formula	space group	case	functional	cell volume per atom [Å³ per atom]
rhombohedral In₄SeS	R3̄m, no. 166	(2,2) superlattice	HSE06	27